DFT results

Within r2SCAN-D4/SMD//B3LYP-D4, Si-O bond breaking by F⁻ in the water-solvated Si(OSiH3)(CH3)2-OSiH3 cluster model of a low-dielectric-constant organosilicate (associative pathway, 3 additional explicit waters, etchant concentration 1 mol/L) (remark: this method missed its lab check; no saddle was found, so a constrained structure stands in for it; in ωB97M-V/SMD it lies below a neighboring minimum, so is no barrier from that side) is found to have a Gibbs energy of the first transition state relative to the separated reactants (Si-F forms, 25 °C) of 58.9 kJ/mol.
Si–O bond breaking by H3PO4(aq) in the oxide of SiGe modeled as a SiF3-OGe(OH)3 cluster (associative pathway, 3 additional explicit waters, etchant concentration 1 mol/L) was studied in ωB97M-V/C-PCM//B3LYP-D4 (remark: this method missed its lab check), where its Gibbs energy of the first transition state relative to the separated reactants (Si-O forms, 25 °C) equals 9.9 kJ/mol and its Gibbs energy of the first intermediate relative to the separated reactants (adduct, 25 °C) equals -0.8 kJ/mol.